DFT results

compound, symmetry, functional, result
TaNb6Ir, #65, r2SCAN, nearest neighbours (Nb–Ir) 2.81 Å; nearest neighbours (Nb–Nb) 2.82 Å; nearest neighbours (Ta–Nb) 2.82 Å
HfNi2ZnAl4, #139, r2SCAN, elastic constant (C11) 243 GPa; elastic constant (C12) 66.2 GPa; elastic constant (C13) 88.7 GPa; elastic constant (C33) 227 GPa; elastic constant (C44) 96.6 GPa; elastic constant (C66) 89.4 GPa
NbIr3In2, #123, r2SCAN, shear modulus 86.0 GPa; Young's modulus 227 GPa; Poisson ratio 0.32; density 15.1 g/cm³; hydrostatic bulk modulus 211 GPa; universal anisotropy index 0.13
ScTiIrZn, #216, r2SCAN, states at the Fermi level per eV per atom of its element (Sc 3d) 0.36; states at the Fermi level per eV per atom of its element (Ti 3d) 1.12; states at the Fermi level per eV per atom of its element (Ir 5d) 0.14; states at the Fermi level per eV per atom of its element (Zn 3d) 0.013
InCrVCl6, P312, r2SCAN+U+rVV10, net moment 0.67 μB per atom
Na3PdIn3O8, #166, r2SCAN, electron density of states mass 2.1 m_e; effective density of conduction states at 300 K 7.7e+19 per cm³; distance to the next conduction band 0.67 eV; hole mass 2.3 m_e; hole density of states mass 7.0 m_e; effective density of valence states at 300 K 4.6e+20 per cm³
BaUCl6, #148, r2SCAN+U, electron mass (in the ab plane) 34 m_e; electron mass (along c) 44 m_e
K3AgS2, R-3c, r2SCAN+rVV10, mean Bader charge (K) 0.79 e; mean Bader charge (Ag) 0.07 e; mean Bader charge (S) -1.23 e
Sc4BiPTe2, #10, r2SCAN, states at the Fermi level 0.52 per eV per atom
C30H10Eu4O26, P-1, r2SCAN+rVV10 shifted to the HSE06 gap, refractive index at long wavelengths 1.85; electronic permittivity 3.42; refractive index at 589 nm 2.04; birefringence at long wavelengths 0.198; birefringence at 589 nm 0.256; onset of direct absorption at 1 per μm 2.24 eV
Y2Ir5B4, Fmmm, r2SCAN, elastic constant (C11) 475 GPa; elastic constant (C12) 117 GPa; elastic constant (C13) 125 GPa; elastic constant (C22) 358 GPa; elastic constant (C23) 164 GPa; elastic constant (C33) 450 GPa
Hf4GaC2P, #187, r2SCAN, elastic constant (C11) 315 GPa; elastic constant (C12) 82.0 GPa; elastic constant (C13) 99.6 GPa; elastic constant (C33) 298 GPa; elastic constant (C44) 127 GPa